Computed values

Calculations on the aqueous-phase reaction of HF2⁻ with Si(SiH3)2(OH)-SiH3 (Si cluster model) that breaks the Si-Si bond (4 further explicit waters, etchant at 1 mol/L, associative path) with PBE0-D3(BJ)/SMD//B3LYP-D4 (remark: this method missed its lab check; the change with temperature is unreliable) yield a base-10 logarithm of the per-bond Eyring rate in s⁻¹ at 80 °C and an etchant concentration of 1 mol L⁻¹ of -0.1.
With PBE0-D3(BJ)/SMD//B3LYP-D4, we obtain for the aqueous cleavage of the B-N bond of B(OH)2-NHB(NH2)2 (a cluster model of boron nitride) by water (helped by H3PO4) (3 further explicit waters, etchant at 1 mol/L, associative path) (remark: this method missed its lab check; the change with temperature is unreliable) a base-10 logarithm of the per-bond Eyring rate in s⁻¹ at 80 °C and an etchant concentration of 1 mol L⁻¹ of 5.5 and a base-10 logarithm of the per-bond Eyring rate in s⁻¹ at 160 °C and an etchant concentration of 1 mol L⁻¹ of 5.1.
With r2SCAN-D4/SMD//B3LYP-D4, we obtain for OH⁻ attack on a WO2(OH)-OWO2OH cluster representing WO3 with W–O bond rupture in aqueous medium (3 further explicit waters, etchant at 1 mol/L, hydrolysis) (remark: this method missed its lab check; the change with temperature is unreliable; the metal has fewer neighbors than in many solids, so may react far more easily than its film; the metal may hold too few waters; ωB97M-V's barriers on metals are below measured ones; forms with a further bridge, which can be much lower, were left out) a base-10 logarithm of the per-bond Eyring rate in s⁻¹ at 80 °C and an etchant concentration of 1 mol L⁻¹ of 7.3.
With DLPNO-CCSD(T)/CBS//B3LYP-D4 plus ωB97M-V/SMD solvation, we obtain for the aqueous-phase reaction of OH⁻ with Si(SiH3)(OH)2-SiH3 (Si cluster model) that breaks the Si-Si bond (3 further explicit waters, etchant at 1 mol/L, associative path) (remark: this method missed its lab check; the change with temperature is unreliable) a base-10 logarithm of the per-bond Eyring rate in s⁻¹ at 80 °C and an etchant concentration of 1 mol L⁻¹ of 5.1.
Calculations on the B-O bond-breaking step in the etching of borosilicate glass by aqueous F⁻ (cluster model B(OH)2-OSi(OH)3) (3 further explicit waters, etchant at 1 mol/L, associative path) with PBE0-D3(BJ)/SMD//B3LYP-D4 (remark: this method missed its lab check; the change with temperature is unreliable) yield a base-10 logarithm of the per-bond Eyring rate in s⁻¹ at 80 °C and an etchant concentration of 1 mol L⁻¹ of 1.5.
Calculations on the aqueous cleavage of the Si-Si bond of SiH(SiH3)(OH)-SiH3 (a cluster model of silicon) by acid hydrolysis with H3O⁺ (3 further explicit waters, etchant at 1 mol/L, associative path) with DLPNO-CCSD(T)/CBS//B3LYP-D4 plus ωB97M-V/SMD solvation (remark: this method missed its lab check; the change with temperature is unreliable; probably too high, as the hydronium must stay beside the bond) yield a base-10 logarithm of the per-bond Eyring rate in s⁻¹ at 80 °C and an etchant concentration of 1 mol L⁻¹ of -13.6 and a base-10 logarithm of the per-bond Eyring rate in s⁻¹ at 160 °C and an etchant concentration of 1 mol L⁻¹ of -10.7.
Calculations on the reaction Si(OSiH3)F2-OSiH3 + HO2⁻ (aq, Si-O cleavage, anion O-O bond kept, SiO2 cluster model) (3 further explicit waters, etchant at 1 mol/L, associative path) with ωB97M-V/C-PCM//B3LYP-D4 (remark: this method missed its lab check; the change with temperature is unreliable) yield a base-10 logarithm of the per-bond Eyring rate in s⁻¹ at 80 °C and an etchant concentration of 1 mol L⁻¹ of 1.0.
With PBE0-D3(BJ)/SMD//B3LYP-D4, we obtain for Si-Br hydrolysis of SiH2(SiH3)-Br by H2O (halogen-etched Si cluster model, aqueous) (3 further explicit waters, in pure water, associative path) (remark: this method missed its lab check; the change with temperature is unreliable; rough, as its top isn't a saddle) a base-10 logarithm of the per-bond Eyring rate (s⁻¹) in neat water at 80 °C of 8.1 and a base-10 logarithm of the per-bond Eyring rate (s⁻¹) in neat water at 160 °C of 7.7.
Calculations on the aqueous cleavage of the Si-O bond of SiF3-OGe(OH)3 (a cluster model of SiGe's oxide) by OH⁻ (3 further explicit waters, etchant at 1 mol/L, associative path) with PBE0-D3(BJ)/SMD//B3LYP-D4 (remark: this method missed its lab check; the change with temperature is unreliable) yield a base-10 logarithm of the per-bond Eyring rate in s⁻¹ at 80 °C and an etchant concentration of 1 mol L⁻¹ of 2.6.
With PBE0-D3(BJ)/SMD//B3LYP-D4, we obtain for the aqueous oxidation of the Ge-H bond of GeH2(SiH3)-H (a cluster model of SiGe) by H2O2 (3 further explicit waters, etchant at 1 mol/L, one-step oxidation) (remark: this method missed its lab check; the change with temperature is unreliable; B3LYP-D4 and ωB97M-V disagree, so the saddle may be misplaced; ωB97M-V's barriers for Ge and SiGe are far above those from measured etch rates) a base-10 logarithm of the per-bond Eyring rate in s⁻¹ at 80 °C and an etchant concentration of 1 mol L⁻¹ of -7.9.
With DLPNO-CCSD(T)/CBS//B3LYP-D4 plus ωB97M-V/SMD solvation, we obtain for the aqueous cleavage of the Si-N bond of SiH(NH2)2-NHSiH3 (a cluster model of hydrogen-rich nitride or polysilazane) by acid hydrolysis with H3O⁺ (3 further explicit waters, etchant at 1 mol/L, associative path) (remark: this method missed its lab check; the change with temperature is unreliable; probably overstates the barrier, as another protonated group would leave first; another path, with a much lower barrier, may be taken instead; ωB97M-V's Si-N barriers are far below those from measured etch rates) a base-10 logarithm of the per-bond Eyring rate in s⁻¹ at 80 °C and an etchant concentration of 1 mol L⁻¹ of 2.5 and a base-10 logarithm of the per-bond Eyring rate in s⁻¹ at 160 °C and an etchant concentration of 1 mol L⁻¹ of 4.1.
Calculations on OH⁻ attack on a NbO(OH)2-ONbO(OH)2 cluster representing Nb2O5 with Nb–O bond rupture in aqueous medium (3 further explicit waters, etchant at 1 mol/L, hydrolysis) with PBE0-D3(BJ)/SMD//B3LYP-D4 (remark: this method missed its lab check; the change with temperature is unreliable; the metal has fewer neighbors than in many solids, so may react far more easily than its film; the metal may hold too few waters; ωB97M-V's barriers on metals are below measured ones; forms with a further bridge, which can be much lower, were left out) yield a base-10 logarithm of the per-bond Eyring rate in s⁻¹ at 80 °C and an etchant concentration of 1 mol L⁻¹ of 6.2.
Calculations on Ga-P bond breaking by H2O in the water-solvated Ga(OH)2(H2O)-PH2 cluster model of GaP (no further explicit waters, etchant at 1 mol/L, hydrolysis) with r2SCAN-D4/SMD//B3LYP-D4 (remark: this method missed its lab check; the change with temperature is unreliable; the metal has fewer neighbors than in many solids, so may react far more easily than its film; the metal may hold too few waters; ωB97M-V's barriers on metals are below measured ones) yield a base-10 logarithm of the per-bond Eyring rate (s⁻¹) in neat water at 80 °C of 2.8 and a base-10 logarithm of the per-bond Eyring rate (s⁻¹) in neat water at 160 °C of 3.7.
With LC-ωPBE-D3(BJ)/SMD//B3LYP-D4, we obtain for the aqueous-phase hydrolysis of the Si-N linkage by H3O⁺ in the Si(NH2)3-NHBH2 cluster representing SiBN (3 further explicit waters, etchant at 1 mol/L, associative path) (remark: this method missed its lab check; the change with temperature is unreliable; probably overstates the barrier, as another protonated group would leave first; ωB97M-V's Si-N barriers are far below those from measured etch rates) a base-10 logarithm of the per-bond Eyring rate in s⁻¹ at 80 °C and an etchant concentration of 1 mol L⁻¹ of -4.2 and a base-10 logarithm of the per-bond Eyring rate in s⁻¹ at 160 °C and an etchant concentration of 1 mol L⁻¹ of -1.1.
Calculations on Si–N bond cleavage by HF together with H3O⁺ in the silicon nitride cluster model Si(NH2)(OH)2-NH2 in aqueous solution (3 further explicit waters, etchant at 1 mol/L, its parts already together, associative path) with LC-ωPBE-D3(BJ)/SMD//B3LYP-D4 (remark: this method missed its lab check; the change with temperature is unreliable; ωB97M-V's Si-N barriers are far below those from measured etch rates) yield a log10 k (Eyring, per bond, k in s⁻¹, 80 °C, 1 M preassociated etchant) of 5.1.
Calculations on the breaking of the Ge-O bond of Ge(OH)3-OH with HCl as the aqueous etchant (3 further explicit waters, etchant at 1 mol/L, its parts already together, associative path) with LC-ωPBE-D3(BJ)/SMD//B3LYP-D4 (remark: this method missed its lab check; the change with temperature is unreliable) yield a log10 k (Eyring, per bond, k in s⁻¹, 80 °C, 1 M preassociated etchant) of 6.7.
With ωB97M-V/C-PCM//B3LYP-D4, we obtain for the wet-etch step in which aqueous HF cleaves the Si-H bond of SiGe (modeled as the cluster SiH(GeH3)F-H) (3 further explicit waters, etchant at 1 mol/L, associative path) (remark: this method missed its lab check; the change with temperature is unreliable) a base-10 logarithm of the per-bond Eyring rate in s⁻¹ at 80 °C and an etchant concentration of 1 mol L⁻¹ of 1.0.
Calculations on aqueous-phase scission of the germanium–silicon bond in GeH3-SiH3 (a molecular model for SiGe) by HF (3 further explicit waters, etchant at 1 mol/L, direct path with no adduct) with LC-ωPBE-D3(BJ)/SMD//B3LYP-D4 (remark: this method missed its lab check; the change with temperature is unreliable; ωB97M-V's barriers for Ge and SiGe are far above those from measured etch rates) yield a base-10 logarithm of the per-bond Eyring rate in s⁻¹ at 80 °C and an etchant concentration of 1 mol L⁻¹ of -14.5.
Calculations on OH⁻-induced Si–H bond rupture in Si(SiH3)3-H (a molecular model of silicon) in aqueous media (3 further explicit waters, etchant at 1 mol/L, associative path) with PBE0-D3(BJ)/SMD//B3LYP-D4 (remark: this method missed its lab check; the change with temperature is unreliable) yield a base-10 logarithm of the per-bond Eyring rate in s⁻¹ at 80 °C and an etchant concentration of 1 mol L⁻¹ of 1.0.
With LC-ωPBE-D3(BJ)/SMD//B3LYP-D4, we obtain for OH⁻ attack on a Hf(OH)3-OHf(OH)3 cluster representing HfO2 with Hf–O bond rupture in aqueous medium (1 further explicit water, etchant at 1 mol/L, hydrolysis) (remark: this method missed its lab check; the change with temperature is unreliable; the metal has fewer neighbors than in many solids, so may react far more easily than its film; the metal may hold too few waters; with so few waters the separated reactants lie too high, so the etchant seems too reactive; ωB97M-V's barriers on metals are below measured ones; forms with a further bridge, which can be much lower, were left out) a base-10 logarithm of the per-bond Eyring rate in s⁻¹ at 80 °C and an etchant concentration of 1 mol L⁻¹ of 4.1.
With PBE0-D3(BJ)/SMD//B3LYP-D4, we obtain for the Sn–O scission reaction between HCl and a water-solvated tin silicate cluster (Sn(OH)3-OSi(OH)3) (3 further explicit waters, etchant at 1 mol/L, its parts already together, a path on which the metal first binds the new group) (remark: this method missed its lab check; the change with temperature is unreliable; the metal has fewer neighbors than in many solids, so may react far more easily than its film; the metal may hold too few waters; ωB97M-V's barriers on metals are below measured ones; forms with a further bridge, which can be much lower, were left out) a log10 k (Eyring, per bond, k in s⁻¹, 80 °C, 1 M preassociated etchant) of 6.1.
Calculations on the aqueous oxidation of the Si-Si bond of SiH2(OH)-SiH2OH (a cluster model of silicon) by HO2⁻ (3 further explicit waters, etchant at 1 mol/L, multistep oxidation) with LC-ωPBE-D3(BJ)/SMD//B3LYP-D4 (remark: this method missed its lab check; the change with temperature is unreliable) yield a base-10 logarithm of the per-bond Eyring rate in s⁻¹ at 80 °C and an etchant concentration of 1 mol L⁻¹ of 4.2.
With DLPNO-CCSD(T)/CBS//B3LYP-D4 plus ωB97M-V/SMD solvation, we obtain for the aqueous-phase oxidation of Si(OH)2F-SiH3 (a model cluster for silicon) by HO2⁻ at the Si-Si bond (3 further explicit waters, etchant at 1 mol/L, multistep oxidation) (remark: this method missed its lab check; the change with temperature is unreliable) a base-10 logarithm of the per-bond Eyring rate in s⁻¹ at 80 °C and an etchant concentration of 1 mol L⁻¹ of 8.4.
Calculations on aqueous-phase scission of the hafnium–oxygen bond in Hf(OH)2F-OHf(OH)3 (a molecular model for HfO2) by H3PO4 (3 further explicit waters, etchant at 1 mol/L, a path on which the metal first binds the new group) with r2SCAN-D4/SMD//B3LYP-D4 (remark: this method missed its lab check; the change with temperature is unreliable; the metal has fewer neighbors than in many solids, so may react far more easily than its film; the metal may hold too few waters; ωB97M-V's barriers on metals are below measured ones; forms with a further bridge, which can be much lower, were left out) yield a base-10 logarithm of the per-bond Eyring rate in s⁻¹ at 80 °C and an etchant concentration of 1 mol L⁻¹ of 2.4 and a base-10 logarithm of the per-bond Eyring rate in s⁻¹ at 160 °C and an etchant concentration of 1 mol L⁻¹ of 4.5.
With PBE0-D3(BJ)/SMD//B3LYP-D4, we obtain for the aqueous cleavage of the Si-N bond of Si(OH)3-N(SiH3)2 (a cluster model of silicon nitride) by NH2O⁻ (3 further explicit waters, etchant at 1 mol/L, associative path) (remark: this method missed its lab check; the change with temperature is unreliable; ωB97M-V's Si-N barriers are far below those from measured etch rates) a base-10 logarithm of the per-bond Eyring rate in s⁻¹ at 80 °C and an etchant concentration of 1 mol L⁻¹ of 1.0.
With ωB97M-V/C-PCM//B3LYP-D4, we obtain for the aqueous cleavage of the Si-O bond of Si(OSi(OH)3)(OH)2-OSi(OH)3 (a cluster model of SiO2) by H3PO4 (3 further explicit waters, etchant at 1 mol/L, associative path) (remark: this method missed its lab check; the change with temperature is unreliable) a base-10 logarithm of the per-bond Eyring rate in s⁻¹ at 80 °C and an etchant concentration of 1 mol L⁻¹ of 0.7 and a base-10 logarithm of the per-bond Eyring rate in s⁻¹ at 160 °C and an etchant concentration of 1 mol L⁻¹ of 0.6.
With r2SCAN-D4/SMD//B3LYP-D4, we obtain for the aqueous cleavage of the Si-O bond of Si(OSiH3)2(CH3)-OSiH3 (a cluster model of a low-k organosilicate) by HF with acetic acid (3 further explicit waters, etchant at 1 mol/L, its parts already together, associative path) (remark: this method missed its lab check; the change with temperature is unreliable) a log10 k (Eyring, per bond, k in s⁻¹, 80 °C, 1 M preassociated etchant) of 1.3.
With DLPNO-CCSD(T)/CBS//B3LYP-D4 plus ωB97M-V/SMD solvation, we obtain for the scission of the Si-N bond of Si(NH2)3-NH2 (a Si3N4 model cluster) by OH⁻ in aqueous solution (3 further explicit waters, etchant at 1 mol/L, associative path) (remark: this method missed its lab check; the change with temperature is unreliable; ωB97M-V's Si-N barriers are far below those from measured etch rates) a base-10 logarithm of the per-bond Eyring rate in s⁻¹ at 80 °C and an etchant concentration of 1 mol L⁻¹ of 0.2.
Calculations on the aqueous cleavage of the Si-C bond of SiF3-CH3 (a cluster model of a low-k organosilicate) by OH⁻ (no further explicit waters, etchant at 1 mol/L, associative path) with DLPNO-CCSD(T)/CBS//B3LYP-D4 plus ωB97M-V/SMD solvation (remark: this method missed its lab check; the change with temperature is unreliable; with so few waters the separated reactants lie too high, so the etchant seems too reactive) yield a base-10 logarithm of the per-bond Eyring rate in s⁻¹ at 80 °C and an etchant concentration of 1 mol L⁻¹ of -9.8.
With LC-ωPBE-D3(BJ)/SMD//B3LYP-D4, we obtain for the oxidative attack of peracetic acid on the Ge–Si bond of Ge(SiH3)(OH)2–SiH3 (a cluster mimicking SiGe) in aqueous medium (3 further explicit waters, etchant at 1 mol/L, multistep oxidation) (remark: this method missed its lab check; the change with temperature is unreliable; ωB97M-V's barriers for Ge and SiGe are far above those from measured etch rates) a base-10 logarithm of the per-bond Eyring rate in s⁻¹ at 80 °C and an etchant concentration of 1 mol L⁻¹ of -1.8.
Calculations on aqueous-phase silicon–oxygen bond scission by HF with H3O⁺ participation in silicon oxynitride modeled as the Si(NHSiH3)2(OH)-OSiH3 cluster (3 further explicit waters, etchant at 1 mol/L, its parts already together, associative path) with LC-ωPBE-D3(BJ)/SMD//B3LYP-D4 (remark: this method missed its lab check; the change with temperature is unreliable) yield a log10 k (Eyring, per bond, k in s⁻¹, 80 °C, 1 M preassociated etchant) of 5.8.
With r2SCAN-D4/SMD//B3LYP-D4, we obtain for aqueous-phase silicon–oxygen bond scission by HF with H3O⁺ participation in silicon oxynitride modeled as the Si(NH2)2(OH)-OSiH3 cluster (3 further explicit waters, etchant at 1 mol/L, its parts already together, associative path) (remark: this method missed its lab check; the change with temperature is unreliable; probably overstates the barrier, as another protonated group would leave first) a log10 k (Eyring, per bond, k in s⁻¹, 80 °C, 1 M preassociated etchant) of 7.7.